| Compound | Symmetry | Case | Functional | Remark | Result |
|---|---|---|---|---|---|
| zinc blende SiGe | F-43m | Ni_Si, an ordered alloy, charge -1, spin 1/2, about Cs symmetry, nucleus: Ni with 4 Ge at 2.29 to 2.35 Å, part of the defect and with the most spin | r2SCAN on HSE06 geometries | not checked against measurements; not the lowest state that a search found; not HSE06's ground state | nickel-61 quadrupolar coupling constant CQ -33.8 MHz |
| anatase (titanium(IV) oxide) | - | Ni_Ti, charge -1, spin 1/2, about D2d symmetry, nucleus: Ni with 6 O at 1.85 to 1.99 Å, part of the defect and with the most spin | DFT-HSE06 | not checked against measurements | nickel-61 quadrupolar coupling constant CQ 35.6 MHz; EFG asymmetry (Vxx − Vyy)/Vzz 0.00 |
| wurtzite zinc monoxide | - | Ni_Zn, charge 0, spin 1, about Cs symmetry, nucleus: Ni with 4 O at 1.96 to 1.99 Å, part of the defect and with the most spin | PBEsol on HSE06 geometries | not checked against measurements | nickel-61 quadrupolar coupling constant CQ -22.9 MHz |
| cubic Y2O3 | Ia-3 | Ni on Y's site, charge -1, spin 1, on the Y site with 6 O at a mean 2.28 Å, about S6 symmetry, nucleus: Ni with 6 O at 2.24 Å, part of the defect and with the most spin | PBEsol on HSE06 geometries | not checked against measurements | nickel-61 quadrupolar coupling constant CQ -10.7 MHz |